According to DFT (r2SCAN), monoclinic V3CS3 in P21/m, monoclinic has a formation enthalpy of -0.94 eV atom⁻¹.
At the DFT (r2SCAN) level, hexagonal Ni2PdCu6 in P-6m2, hexagonal shows a plasma energy ħω_p of 6.31 eV, a Fermi-surface rms average of vF of 6.18 ×10⁵ m/s, an electrical resistivity times electron MFP of 7.99 ×10⁻¹⁶ Ω m², a minimum plasma energy ħω_p of 4.73 eV, a maximum Drude plasma frequency of 6.96 eV and a ρ × λ (best axis) of 6.39 ×10⁻¹⁶ Ω m².
According to DFT (r2SCAN), orthorhombic Rb2CdO2 in Pbcn, orthorhombic has a shear modulus of 14.2 GPa, an E of 38.4 GPa, a Poisson coefficient of 0.35, a mass density of 4.94 g/cm³, a K of 42.4 GPa and a universal anisotropy of 1.0.
At the DFT (r2SCAN) level, rhombohedral Mg2RhCu2 in R-3m, rhombohedral shows a real part ε1 of the complex permittivity for 633 nm light of -12 and an imaginary dielectric function ε2(633 nm) of 15.